Simulation summary

DFT-r2SCAN predicts that a (120)-oriented surface of K2 N2 O5 [Pmn2_1] has an ionization energy of 5.23 eV.
r2SCAN+rVV10 gives a (010)-oriented surface of Mg1 N3 Rb1 W1 [Cmcm] an ionization energy of 2.74 eV.
DFT-r2SCAN gives the (001) surface of Yb4SiTe2 [I-42d] an ionization energy of 3.14 eV.
r2SCAN+rVV10 predicts that a (0001)-oriented surface of F2 O4 Y2 Zr1 [P-3m1] has an ionization energy of 6.04 eV.